First-principles data

Compound & Space group & Functional & Computed band gap [eV] \\
\hline
hexagonal Cu3Ge & P6_3/mmc & r2SCAN & 0.00 \\
monoclinic MgV2O10P2 & C2/m & HSE06 & 3.73 \\
CmHO & F-43m & HSE06 & 3.62 \\
tetragonal TiMnSr3O7 & I4mm & HSE06 & 2.00 \\
monoclinic C20H17O2P & Cc & HSE06 & 4.29 \\
triclinic C7H12Cl3NO4S & P-1 & HSE06 & 3.94 \\
TlSr2ScBr8 & P2/m & r2SCAN+rVV10 & 2.54 \\
triclinic Co(C2H8N2)(C2O4) & P-1 & HSE06 & 3.73 \\
C6H4BF3O2 & P-1 & r2SCAN+rVV10 & 3.82 \\
monoclinic NbOI2Br & C2 & HSE06 & 1.82 \\
monoclinic Co5Sr6O15 & C2 & HSE06 & 2.40 \\
tetragonal Pd4Ca2SbAs3 & P-4m2 & HSE06 & 0.00 \\
trigonal SrBa3Sb2O9 & P-3m1 & r2SCAN & 1.83 \\
tetragonal AuBa2Sb & P4/mmm & HSE06 & 0.00 \\
triclinic CuFrCl6 & P-1 & HSE06 & 1.79 \\
tetragonal CoNa3O2 & P4_2/mnm & r2SCAN & 1.33 \\
triclinic GaAuBrCl3 & P1 & HSE06 & 3.71 \\
Y8Ga3Se4S & R-3m & r2SCAN & 0.00 \\
orthorhombic Nb2S2IBr & Imm2 & HSE06 & 0.92 \\
hexagonal Sn3Ga3In & P6_3/m & r2SCAN & 0.00 \\
Ag2Sc2NpS6 & C2/m & HSE06 & 2.18 \\
triclinic C9H24Cl2N2O & P-1 & HSE06 & 6.92 \\
tetragonal MoCo2Si & P4/mmm & HSE06 & 0.00 \\
monoclinic C13H16O3 & P2_1 & HSE06 & 4.88 \\
monoclinic AlAg2F6 & P2_1/c & HSE06 & 0.00 \\
monoclinic AuPtCa4 & C2/c & r2SCAN & 0.00 \\
monoclinic LaTlP2S6 & P2_1/c & HSE06 & 3.48 \\
Mn3In2Sb3O14 & C2/m & HSE06 & 2.13 \\
hexagonal Ni2SbTe2 & P6_3/mmc & HSE06 & 0.00 \\
orthorhombic SnSrO2 & Pmmn & GW (G0W0 from r2SCAN) & 2.39 \\
trigonal IrCdTeO6 & P-31c & r2SCAN & 0.19 \\
antiperovskite InNi3N & - & HSE06 & 0.00 \\